tetragonal TaCo4Ga3 (1 0 0) surface in I4/mmm, 6.1 Å film by HISS (remark: doubtful: it includes the strain energy of another functional's geometry) => surface energy 1.50 J/m2